Computed values

Within r²SCAN+rVV10, clean 4H-SiC(11-20) after uptake of 3.7 HCl/nm² (surface unit cell of 1.07 nm²) is found to have an average Bader charge on added Cl atoms coordinated to 1 Si of -0.79 e and an average Cl–Si bond length of added Cl bonded to 1 Si of 2.078 Å.
Within rev-vdW-DF2, N diffusion into the Ni/Si-terminated NiSi(010) surface (axis convention b < a < c, the least-bound N of an adlayer with θ(N) = 5.2 nm⁻² (3 per cell), other N atoms remaining on the surface, hop from the preferred site 0–2.15 Å deep to the preferred site 2.15–4.3 Å deep) (remark: not checked against measurements; not the effective barrier, as the route passes a lower minimum that would trap the atom) is found to have a saddle-point energy relative to the initial site, ZPE not included of 1.35 eV.